Calculated properties

formula & space group & theory & principal EFG component V$_{zz}$ at the Cs site [×10²¹ V/m²] & cesium electric field gradient (EFG) asymmetry parameter & absolute value of eQV_zz/h at the cesium nucleus [MHz] & highest pure quadrupole resonance frequency of cesium [MHz] & principal EFG component V$_{zz}$ at the Zn site [×10²¹ V/m²] & zinc electric field gradient (EFG) asymmetry parameter \\
\hline
Cs2ZnS2 & Ibam & r2SCAN+rVV10 & -5.49 & 0.41 & 0.456 & 0.096 & -1.86 & 0.35 \\